Calculated properties

- monoclinic W2VNb (Cm): WC density of states within about 0.4 eV of the Fermi level 0.787 states/eV per atom
- orthorhombic LaSr (Cmmm), lattice fixed to that of SrEu: PBE (remark: doubtful) density of states within about 0.4 eV of the Fermi level 1.809 states/eV per atom
- Ti4RhAl7 (Pmmm): PBE density of states within about 0.4 eV of the Fermi level 0.657 states/eV per atom
- monoclinic ordered NiGe0.125Si0.875 (Pm): PBEsol density of states within about 0.4 eV of the Fermi level 0.273 states/eV per atom
- δ-MoN (P63mc), -4.5% uniaxial strain along [0001]: PBE (remark: doubtful: the average over energy may be far from the value at the Fermi level itself, and can even change the other way) density of states within about 0.4 eV of the Fermi level 0.368 states/eV per atom
- trigonal Sn4LiNaO6 (P-3m1): PBE density of states within about 0.4 eV of the Fermi level 0.255 states/eV per atom
- hexagonal K2Cs (P6_3/mmc): PBEsol density of states within about 0.4 eV of the Fermi level 0.692 states/eV per atom
- NbMo2ReS8 (P3m1), -1.5% biaxial strain in the (0001) plane: rev-vdW-DF2 density of states within about 0.4 eV of the Fermi level 0.400 states/eV per atom, spin polarisation near the Fermi level 3.60 %, energy relative to the unstrained cell 6.397 meV/atom, mean in-plane stress, positive in tension -3.398 GPa